Relaxed structures from a DFT study of the etch step (*Ge)2(*GeH)SiH + HCl(g) → (*Ge)(*GeH)SiHCl + *GeH (HCl breaking the Si-Ge back bond) on Si0.5Ge0.5(100)-(2×1), with one H on each dimer atom

They can include metastable forms, forms that only their symmetry keeps from distorting, and reference structures, such as a clean host or a free molecule. Many lattices were held, and may come from another functional. Learned potentials proposed many of the starting structures, and made any amorphous part.

A slab (1 Cl, 28 Ge, 25 H and 28 Si atoms), relaxed in r2SCAN+rVV10 with the first 32 atoms held:
82
Lattice="11.0667 0 0 0 11.0667 0 0 0 25" pbc="T T F"
H 3.598 0.842 6.015
H 9.121 0.841 6.005
H 4.704 1.916 6.021
H 10.257 1.954 6.036
H 0.807 3.582 6.037
H 6.372 3.599 6.016
H 1.93 4.685 6.029
H 7.483 4.721 6.046
H 9.133 6.326 6.044
H 3.584 6.371 6
H 4.724 7.489 6.036
H 10.237 7.505 6.044
H 0.831 9.102 6.049
H 6.342 9.119 6.042
H 1.928 10.234 6.016
H 7.467 10.225 6.018
Ge 2.767 0 6.959
Ge 8.3 0 6.959
Si 0 2.767 6.959
Ge 5.533 2.767 6.959
Ge 2.767 5.533 6.959
Si 8.3 5.533 6.959
Si 0 8.3 6.959
Si 5.533 8.3 6.959
Si 1.383 1.383 8.343
Ge 6.917 1.383 8.343
Si 4.15 4.15 8.343
Ge 9.683 4.15 8.343
Si 1.383 6.917 8.343
Si 6.917 6.917 8.343
Ge 4.15 9.683 8.343
Ge 9.683 9.683 8.343
Si 2.723 2.808 9.675
Si 0.056 5.511 9.706
Ge 5.53 5.535 9.73
Ge 2.752 8.279 9.746
Si 8.258 8.299 9.689
Si 5.548 11.048 9.719
Ge 11.064 0.046 9.766
Ge 8.331 2.744 9.793
Ge 4.116 1.387 10.994
Ge 9.669 6.898 10.993
Si 1.369 4.126 11.141
Si 6.933 4.166 11.072
Si 1.395 9.702 11.066
Si 9.717 1.403 11.237
Ge 4.154 6.917 11.233
Ge 6.906 9.665 11.172
Ge 5.529 2.782 12.382
Si 8.282 5.541 12.367
Ge 11.054 8.323 12.379
Si 2.767 11.055 12.366
Si 0.039 2.766 12.588
Ge 2.728 5.484 12.637
Si 5.538 8.3 12.646
Ge 8.339 11.061 12.64
Si 1.461 1.289 13.83
Si 6.989 6.836 13.847
Si 4.09 9.776 13.84
Ge 6.829 1.435 13.942
Ge 9.636 4.237 13.863
Si 9.775 9.612 13.922
Ge 4.225 4.078 13.984
Ge 1.276 6.972 13.952
Si 4.998 0.447 15.124
Si 6.078 5.082 15.132
Ge 8.786 7.79 15.134
Ge 2.254 8.889 15.112
Si 0.496 10.605 15.079
Ge 3.26 2.168 15.169
Ge 7.782 3.321 15.17
Si 10.506 6.052 15.157
H 5.351 0.022 16.51
H 5.77 5.504 16.526
H 0.166 11.008 16.477
H 2.823 2.48 16.617
H 8.195 2.977 16.62
H 10.818 5.654 16.557
H 8.352 8.163 16.568
H 2.663 8.571 16.583
H 2.707 6.779 17.075
Cl 2.752 5.527 17.384

A slab (1 Cl, 28 Ge, 25 H and 28 Si atoms), relaxed in r2SCAN+rVV10 with the first 32 atoms held:
82
Lattice="11.0667 0 0 0 11.0667 0 0 0 25" pbc="T T F"
H 3.598 0.842 6.015
H 9.121 0.841 6.005
H 4.704 1.916 6.021
H 10.257 1.954 6.036
H 0.807 3.582 6.037
H 6.372 3.599 6.016
H 1.93 4.685 6.029
H 7.483 4.721 6.046
H 9.133 6.326 6.044
H 3.584 6.371 6
H 4.724 7.489 6.036
H 10.237 7.505 6.044
H 0.831 9.102 6.049
H 6.342 9.119 6.042
H 1.928 10.234 6.016
H 7.467 10.225 6.018
Ge 2.767 0 6.959
Ge 8.3 0 6.959
Si 0 2.767 6.959
Ge 5.533 2.767 6.959
Ge 2.767 5.533 6.959
Si 8.3 5.533 6.959
Si 0 8.3 6.959
Si 5.533 8.3 6.959
Si 1.383 1.383 8.343
Ge 6.917 1.383 8.343
Si 4.15 4.15 8.343
Ge 9.683 4.15 8.343
Si 1.383 6.917 8.343
Si 6.917 6.917 8.343
Ge 4.15 9.683 8.343
Ge 9.683 9.683 8.343
Si 2.724 2.808 9.675
Si 0.057 5.511 9.706
Ge 5.532 5.534 9.729
Ge 2.753 8.278 9.746
Si 8.259 8.299 9.689
Si 5.549 11.047 9.719
Ge 11.066 0.045 9.766
Ge 8.331 2.742 9.793
Ge 4.118 1.388 10.993
Ge 9.669 6.897 10.991
Si 1.371 4.127 11.14
Si 6.933 4.164 11.071
Si 1.397 9.701 11.067
Si 9.718 1.401 11.237
Ge 4.157 6.918 11.232
Ge 6.906 9.663 11.172
Ge 5.529 2.782 12.382
Si 8.282 5.541 12.365
Ge 11.057 8.319 12.378
Si 2.768 11.056 12.364
Si 0.041 2.766 12.585
Ge 2.731 5.486 12.637
Si 5.539 8.301 12.648
Ge 8.341 11.058 12.639
Si 1.461 1.289 13.829
Si 6.99 6.834 13.847
Si 4.091 9.778 13.841
Ge 6.83 1.435 13.94
Ge 9.638 4.237 13.859
Si 9.777 9.609 13.92
Ge 4.228 4.079 13.985
Ge 1.28 6.971 13.953
Si 4.999 0.449 15.124
Si 6.083 5.078 15.132
Ge 8.789 7.786 15.131
Ge 2.252 8.892 15.109
Si 0.494 10.606 15.077
Ge 3.259 2.17 15.169
Ge 7.787 3.318 15.167
Si 10.508 6.049 15.154
H 5.351 0.024 16.51
H 5.779 5.496 16.528
H 0.165 11.009 16.475
H 2.821 2.483 16.617
H 8.201 2.973 16.616
H 10.818 5.649 16.554
H 8.355 8.16 16.566
H 2.659 8.579 16.584
H 2.704 6.803 17.12
Cl 2.757 5.531 17.33

A slab (1 Cl, 28 Ge, 25 H and 28 Si atoms), relaxed in r2SCAN+rVV10 with the first 32 atoms held:
82
Lattice="11.0667 0 0 0 11.0667 0 0 0 25" pbc="T T F"
H 3.598 0.842 6.015
H 9.121 0.841 6.005
H 4.704 1.916 6.021
H 10.257 1.954 6.036
H 0.807 3.582 6.037
H 6.372 3.599 6.016
H 1.93 4.685 6.029
H 7.483 4.721 6.046
H 9.133 6.326 6.044
H 3.584 6.371 6
H 4.724 7.489 6.036
H 10.237 7.505 6.044
H 0.831 9.102 6.049
H 6.342 9.119 6.042
H 1.928 10.234 6.016
H 7.467 10.225 6.018
Ge 2.767 0 6.959
Ge 8.3 0 6.959
Si 0 2.767 6.959
Ge 5.533 2.767 6.959
Ge 2.767 5.533 6.959
Si 8.3 5.533 6.959
Si 0 8.3 6.959
Si 5.533 8.3 6.959
Si 1.383 1.383 8.343
Ge 6.917 1.383 8.343
Si 4.15 4.15 8.343
Ge 9.683 4.15 8.343
Si 1.383 6.917 8.343
Si 6.917 6.917 8.343
Ge 4.15 9.683 8.343
Ge 9.683 9.683 8.343
Si 2.724 2.809 9.675
Si 0.056 5.512 9.706
Ge 5.532 5.534 9.729
Ge 2.753 8.277 9.746
Si 8.258 8.3 9.69
Si 5.549 11.048 9.719
Ge 11.065 0.045 9.765
Ge 8.331 2.743 9.793
Ge 4.117 1.388 10.992
Ge 9.668 6.898 10.993
Si 1.37 4.128 11.14
Si 6.933 4.164 11.072
Si 1.398 9.702 11.064
Si 9.717 1.401 11.235
Ge 4.159 6.917 11.233
Ge 6.906 9.664 11.174
Ge 5.529 2.781 12.383
Si 8.28 5.542 12.367
Ge 11.056 8.323 12.377
Si 2.769 11.055 12.362
Si 0.043 2.763 12.582
Ge 2.731 5.486 12.636
Ge 8.341 11.06 12.641
Si 5.535 8.304 12.651
Si 1.461 1.286 13.824
Si 4.082 9.775 13.843
Ge 6.829 1.435 13.943
Ge 9.634 4.228 13.857
Si 6.986 6.835 13.852
Si 9.782 9.615 13.921
Ge 4.222 4.075 13.984
Ge 1.297 6.992 13.951
Si 4.997 0.446 15.121
Si 6.073 5.079 15.133
Si 10.51 6.058 15.121
Ge 8.787 7.794 15.131
Ge 2.264 8.894 15.144
Si 0.503 10.604 15.078
Ge 3.257 2.163 15.167
Ge 7.78 3.32 15.174
H 5.349 0.024 16.508
H 5.761 5.497 16.53
H 10.823 5.654 16.534
H 0.159 11.022 16.469
H 2.818 2.471 16.613
H 8.199 2.98 16.623
H 8.37 8.15 16.575
H 2.664 8.58 16.6
H 1.528 5.605 17.051
Cl 2.783 5.546 17.338

A slab (1 Cl, 28 Ge, 25 H and 28 Si atoms), relaxed in r2SCAN+rVV10 with the first 32 atoms held:
82
Lattice="11.0667 0 0 0 11.0667 0 0 0 25" pbc="T T F"
H 3.598 0.842 6.015
H 9.121 0.841 6.005
H 4.704 1.916 6.021
H 10.257 1.954 6.036
H 0.807 3.582 6.037
H 6.372 3.599 6.016
H 1.93 4.685 6.029
H 7.483 4.721 6.046
H 9.133 6.326 6.044
H 3.584 6.371 6
H 4.724 7.489 6.036
H 10.237 7.505 6.044
H 0.831 9.102 6.049
H 6.342 9.119 6.042
H 1.928 10.234 6.016
H 7.467 10.225 6.018
Ge 2.767 0 6.959
Ge 8.3 0 6.959
Si 0 2.767 6.959
Ge 5.533 2.767 6.959
Ge 2.767 5.533 6.959
Si 8.3 5.533 6.959
Si 0 8.3 6.959
Si 5.533 8.3 6.959
Si 1.383 1.383 8.343
Ge 6.917 1.383 8.343
Si 4.15 4.15 8.343
Ge 9.683 4.15 8.343
Si 1.383 6.917 8.343
Si 6.917 6.917 8.343
Ge 4.15 9.683 8.343
Ge 9.683 9.683 8.343
Si 2.711 2.807 9.672
Si 0.051 5.508 9.706
Ge 5.562 5.521 9.717
Ge 2.749 8.283 9.741
Si 8.257 8.291 9.691
Si 5.55 11.042 9.718
Ge 11.057 0.065 9.771
Ge 8.333 2.746 9.802
Ge 4.101 1.378 10.976
Ge 9.653 6.875 11
Si 1.357 4.123 11.143
Si 6.952 4.167 11.101
Si 1.384 9.711 11.055
Ge 4.195 6.921 11.18
Ge 6.91 9.657 11.174
Si 9.716 1.424 11.269
Ge 11.034 8.322 12.347
Ge 5.52 2.757 12.356
Si 8.288 5.548 12.434
Si 2.75 11.058 12.363
Ge 2.789 5.478 12.547
Si 5.521 8.303 12.641
Ge 8.347 11.04 12.645
Si 0.031 2.798 12.652
Si 1.444 1.275 13.847
Ge 1.406 7.032 13.788
Si 4.057 9.765 13.836
Ge 6.777 1.374 13.907
Ge 4.209 4.055 13.942
Si 6.945 6.843 13.875
Si 9.788 9.583 13.931
Ge 9.579 4.227 13.994
H 0.429 6.132 14.558
Si 4.963 0.426 15.118
Si 6.027 5.05 15.127
Ge 2.265 8.856 15.137
Si 0.507 10.57 15.095
Ge 3.244 2.167 15.164
Ge 7.676 3.229 15.161
Ge 8.663 7.892 15.204
Si 9.762 5.826 15.844
H 5.339 0.011 16.5
H 5.673 5.45 16.52
H 8.061 8.471 16.507
H 0.16 10.975 16.488
H 2.825 2.526 16.606
H 8.054 2.865 16.614
H 2.679 8.465 16.569
H 8.712 5.303 16.77
Cl 0.312 5.897 17.148

A slab (1 Cl, 28 Ge, 25 H and 28 Si atoms), relaxed in r2SCAN+rVV10 with the first 32 atoms held:
82
Lattice="11.0667 0 0 0 11.0667 0 0 0 25" pbc="T T F"
H 3.598 0.842 6.015
H 9.121 0.841 6.006
H 4.704 1.916 6.021
H 10.257 1.954 6.036
H 0.807 3.582 6.037
H 6.372 3.599 6.017
H 1.93 4.685 6.029
H 7.483 4.721 6.046
H 9.133 6.326 6.044
H 3.584 6.371 6
H 4.724 7.488 6.036
H 10.237 7.505 6.044
H 0.831 9.102 6.049
H 6.342 9.119 6.042
H 1.928 10.234 6.017
H 7.467 10.225 6.018
Ge 2.767 0 6.959
Ge 8.3 0 6.959
Si 0 2.767 6.959
Ge 5.533 2.767 6.959
Ge 2.767 5.533 6.959
Si 8.3 5.533 6.959
Si 0 8.3 6.959
Si 5.533 8.3 6.959
Si 1.383 1.383 8.343
Ge 6.917 1.383 8.343
Si 4.15 4.15 8.343
Ge 9.683 4.15 8.343
Si 1.383 6.917 8.343
Si 6.917 6.917 8.343
Ge 4.15 9.683 8.343
Ge 9.683 9.683 8.343
Si 2.723 2.819 9.673
Si 0.057 5.515 9.707
Ge 5.515 5.543 9.736
Si 8.265 8.3 9.691
Si 5.552 11.046 9.718
Ge 0.011 0.014 9.754
Ge 8.325 2.75 9.786
Ge 2.75 8.276 9.758
Ge 4.119 1.396 10.978
Ge 9.684 6.909 11.001
Si 1.363 4.131 11.145
Si 6.928 4.18 11.066
Si 1.393 9.681 11.098
Si 9.712 1.366 11.18
Ge 6.908 9.659 11.173
Ge 4.132 6.918 11.269
Ge 5.526 2.794 12.371
Si 8.291 5.554 12.355
Ge 11.042 8.311 12.444
Si 2.786 11.06 12.352
Si 0.041 2.696 12.509
Ge 8.336 0.014 12.623
Ge 2.681 5.493 12.703
Si 5.555 8.297 12.66
Ge 9.602 4.113 13.729
Si 1.477 1.296 13.807
Si 4.134 9.816 13.822
Ge 6.837 1.462 13.932
Si 7.023 6.834 13.869
Si 9.771 9.671 13.935
Ge 4.237 4.089 13.985
Ge 1.276 7.035 14.083
H 10.547 5.06 14.484
Si 5.019 0.477 15.118
Si 6.099 5.078 15.144
Ge 2.337 8.966 15.13
Si 0.529 10.636 15.081
Ge 3.264 2.183 15.162
Ge 7.808 3.319 15.176
Ge 8.676 7.957 15.211
Si 10.732 6.882 15.91
H 0.191 0.001 16.469
H 5.37 0.042 16.5
H 5.767 5.49 16.538
H 8.029 8.526 16.498
H 2.814 2.506 16.603
H 8.248 2.947 16.605
H 2.743 8.662 16.59
H 0.182 7.917 16.855
Cl 10.605 5.224 17.15
